Simulation summary

Calculations on phosphorus substituted for aluminum at the coincidence interface of NiAl(110) and oxygen-terminated alpha-quartz SiO$_{2}$(0001) (1 solute per 1.74 nm², 15:8 surface unit cell match, twist angle 30°, SiO$_{2}$ strain 2.9% and 0.8%) with GGA-PBEsol (remark: not checked against measurements; an idealized interface, with no sites tried inside the SiO2; the partner has distorted) yield a segregation energy from a substitutional site in bulk NiAl (negative if bound) (most stable site) of -1.22 eV.

Calculations on Zn substituting for Al at the Σ3 (112)[1-10] symmetric tilt grain boundary in CsCl-type NiAl (one solute atom per 0.80 nm²) with RPBE (remark: not checked against measurements) yield a segregation energy from a substitutional site in bulk NiAl (negative if bound) (most stable site) of -0.17 eV.